Crystal & Case & Method & Δz of Si(OH) at 10.3 fs [Å] & Δz of Si(OH) at 19.3 fs [Å] & Δz of Si(OH) at 32.8 fs [Å] & Δz of Si(OH) at 47.8 fs [Å] & Δz of Si(OH) at 64.3 fs [Å] & Δz of Si(OH) at 83.8 fs [Å] \\
\hline
OH/H-terminated Si0.5Ge0.5(100), OH on dimer Si and H on dimer Ge, on alternate sides of the row & recoil ejection of Si(OH) from the surface, T = 0 K, supercell area 1.22 nm², one trajectory following a 7.605 eV outward normal recoil of the whole Si(OH) species, with its Si atom 2.10 Å deeper than the topmost atom and 3 Si–Ge bonds to the surface & r2SCAN molecular dynamics & 0.57 & 1.01 & 1.54 & 2.03 & 2.52 & 3.02 \\